Simulation summary

r²SCAN run on hexagonal Ti4Nb2InB10S2 in P-6m2 finished: calculated band gap = 0.0 eV